Computed values

Task: estimate the PBEsol result for wurtzite ZnTe in P63mc (-2% uniaxial strain along [0001]) (remark: doubtful).
Answer: strain averaged over the two transverse directions 0.481 %

Q: What does r2SCAN+D3(BJ) give for a nanosheet of SeTeW (+2% in-plane biaxial strain)?
A: The calculated E_gap is 1.24 eV.